First-principles data

Compound; Symmetry; System; Method; Remark; Result
platinum disulfide; P3̄m1, trigonal; 2D form, 1 layer; r2SCAN+rVV10; -; ionisation energy 6.67 eV
TiTaCAl; R3m; (11-20) surface, 7.7 Å film; PBE; -; work function 3.58 eV
ordered Hf₀.₇₅Ti₀.₂₅N; Pm3̄m, cubic; -; PET-OMAD-S (machine-learned potential); -; formation energy per atom -1.93 eV per atom
ε-indium monoselenide; -; 2D form, 2 layers; PBE0@PBE; -; ionisation energy 6.32 eV
molybdenum; -; (111) surface, 8.1 Å film; PBEsol; -; density of states within about 0.2 eV of the Fermi energy 0.722 states/eV per atom
RuIr; P-3m1; (0001) surface, 8.6 Å film; PBE; -; density of states within about 0.2 eV of the Fermi energy 0.913 states/eV per atom
Sn₂Ge₂Te₅Se₃; -; 2D form; LDA; doubtful: it includes the strain energy of another functional's geometry; formation energy per atom 0.02 eV per atom
ZrGeO4; I41/a; (001) surface, 5.3 Å film; optB88-vdW; -; electron affinity 3.87 eV